{"formula": "hydroxylated bixbyite Y2O3(111) surface with 3.1 bridging OH groups per nm²", "case": "surface Y atom (bonded to 5 O, and to N of the adsorbate; 1.3 Å below the adsorbate-free surface's top heavy atom; one of 2 alike) beside the adsorbed product of the step O-H* + Ti(NMe2)4 → O-Ti(NMe2)3* + HNMe2, coverage 0.52 × 10¹⁴ cm⁻²", "xc": "r2SCAN on r2SCAN+rVV10 geometries", "remark": "the product may have lower forms", "ground-state q_Bader(Y) [e]": 2.20, "Bader charge on core-ionised Y, counting the hole's positive charge [e]": 2.51}
{"formula": "ordered Hf0.5Zr0.5O2", "sg": "Pc, monoclinic", "case": "Y–H complex (Y_Zr–H_i), polar orthorhombic phase, Hf and Zr in alternate (001) planes, charge -2, atom: Y with 7 O at 2.22 to 2.44 Å and 1 H at 2.39 Å, part of the defect", "xc": "r²SCAN", "Y Bader charge q (ground state) [e]": 2.23}
{"formula": "one Y atom on free-standing monolayer 1H-MoS2 with Re in place of one Mo", "case": "where it lands", "xc": "r2SCAN+rVV10", "Bader charge on the Y atom [e]": 1.77, "Y magnetic moment (Hirshfeld) [μ_B]": 0.00, "total magnetisation [μ_B]": 0.0, "shortest yttrium–sulfur distance [angstrom]": 2.42, "shortest yttrium–rhenium distance [angstrom]": 2.98}
{"formula": "IrO2", "sg": "P4_2/mnm, tetragonal", "case": "vacancy-mediated Y diffusion, Ir-site substitutional–vacancy pair, vacancy also on the Ir site", "xc": "r²SCAN", "remark": "a structure wasn't relaxed in its final electronic state", "net Bader charge of the Y atom in the transition state [e]": 2.26, "magnetic moment of Y at the transition state [μ_B]": 0.02, "V_rel (saddle point) [Å^3]": 8.0, "minimum Y-O distance at the transition state [angstrom]": 2.10}
{"formula": "Y atom inserted into amorphous Ni60Nb40", "case": "seeded in the largest open-volume sites and relaxed, site-averaged", "xc": "r²SCAN", "remark": "a learned potential made the glass", "Y Bader charge in the transition state for the lowest-barrier migration hop [e]": 1.42, "Bader volume of Y at the transition state of the easiest hop [Å^3]": 14.0, "local magnetic moment of Y at the transition state of the lowest-barrier jump [μ_B]": 0, "shortest interatomic distance to Y at the saddle point of the minimum-barrier jump [angstrom]": 2.46}